Simulation summary

[DD-RSH-CAM] orthorhombic Ta3N5, point defect Ag_Ta, Wyckoff position 8f, coordinated by 6 N at 2.09 Å on average: d_min(Ag–N), q = -4 = 2.04 angstrom, displacement of Ag from the lattice site in charge state -4 = 0.81 angstrom
[r²SCAN] ordered Ga0.125Al0.875N (Cm), point defect Ag_Al, ordered alloy, Wyckoff position 2a, coordinated by 4 N at an average distance of 1.90 Å: d_min(Ag–N), q = +1 = 2.13 angstrom, displacement of Ag from the lattice site in charge state +1 = 0.01 angstrom, d_min(Ag–N), q = 0 = 2.14 angstrom, displacement of Ag from the lattice site in charge state 0 = 0.02 angstrom, d_min(Ag–N), q = -1 = 2.16 angstrom, displacement of Ag from the lattice site in charge state -1 = 0.03 angstrom